{"formula": "CaZnCl4", "sg": "I4_1/a", "xc": "r2SCAN+D3(BJ)-ATM", "remark": "doubtful", "CBM effective mass [m_e]": 0.44}
{"formula": "CaZnO2", "sg": "Pnma", "xc": "r2SCAN", "CBM effective mass [m_e]": 0.36}
{"formula": "Li3AgI4", "sg": "I-42m", "xc": "r2SCAN+SOC", "CBM effective mass [m_e]": 0.34}
{"formula": "thallous tungstate", "sg": "I-42m", "xc": "HSE12", "CBM effective mass [m_e]": 0.60}
{"formula": "strontium carbonate", "sg": "R3m", "xc": "r2SCAN", "CBM effective mass [m_e]": 0.88}
{"formula": "Ba2Pb2SbSe2Br", "sg": "I4/mmm", "xc": "HISS", "CBM effective mass [m_e]": 0.19}
{"formula": "FrCsAgScCl6", "sg": "F-43m", "xc": "PBEsol+SOC", "remark": "doubtful", "CBM effective mass [m_e]": 6.25}
{"formula": "CaPdBi2O6", "sg": "R3", "xc": "PBEsol", "CBM effective mass [m_e]": 0.93}
{"formula": "CsAuCdTe2", "sg": "Cmme", "xc": "PBEsol", "remark": "doubtful", "CBM effective mass [m_e]": 0.38}
{"formula": "RbNaTeBr4Cl2", "sg": "C2", "xc": "HSE12", "CBM effective mass [m_e]": 1.47}
{"formula": "Rb3KCu4O4", "sg": "Imm2", "xc": "PBEsol", "remark": "doubtful", "CBM effective mass [m_e]": 1.17}
{"formula": "yttrium orthoniobate", "sg": "C2/m", "xc": "PBEsol", "CBM effective mass [m_e]": 1.21}
{"formula": "nickel(II) metavanadate", "sg": "C2/m", "xc": "PBEsol", "remark": "doubtful", "CBM effective mass [m_e]": 5.07}
{"formula": "Sc2Se2Te", "sg": "Immm", "xc": "r2SCAN", "CBM effective mass [m_e]": 0.60}
{"formula": "AuGaSe2O8", "sg": "C2/m", "xc": "r2SCAN", "remark": "doubtful: two programs disagree under PBEsol", "CBM effective mass [m_e]": 0.57}
{"formula": "Rb2NaZrOF5", "sg": "I4mm", "xc": "LDA", "CBM effective mass [m_e]": 4.65}